With ωB97X-D3(BJ), we obtain for the product complex of the gas-phase protolysis TaH3I2 + H2 → TaH4I + HI (singlet) a distance between the Ta and I atoms whose bond is broken in the reaction of 2.78 Å, a Mayer bond order for the tantalum–iodine bond that undergoes cleavage in the reaction of 0.59, a scissile H–H bond distance of 2.94 Å, a Mayer bond index of the scissile H–H bond of 0.00, a distance between the Ta and H atoms that become bonded in the reaction of 1.76 Å and a Mayer bond index of the Ta-H bond that the reaction creates of 0.96.